orthorhombic RbKAlF5 in Pmmm, Sr incorporated on the K sublattice (Sr(K)), 1 in 4; r2SCAN; substitution energy 0.9 eV
monoclinic CsTiTeSe in Cc; r2SCAN+SOC; magnetic moment 0.3 μB/atom
orthorhombic PbCd4Te5 in Imm2, (100) slab, 4.6 Å film; HSE12; electron affinity 3.1 eV
hexagonal GdPd2Ga3 in P6/mmm; r2SCAN; formation energy -0.8 eV/atom
SrPtZn in Pnma, (010) surface, 8.9 Å film; HSE03+SOC (remark: doubtful: it includes the strain energy of another functional's geometry); surface energy 0.9 J/m2
orthorhombic distrontium silicate in Fddd, (001) slab, 12.9 Å film; HISS; electron affinity 1.7 eV
hexagonal Ta2MoCrN4 in P-6m2, (11-20) slab, 7.1 Å film; HSE06; calculated band gap 0.0 eV
Pt7Cu in Fm-3m, Sn substituting for Pt (next to 2 Cu and 10 Pt), 1 in 28; r2SCAN; density of states within about 0.4 eV of the Fermi level 1.008 states/eV per atom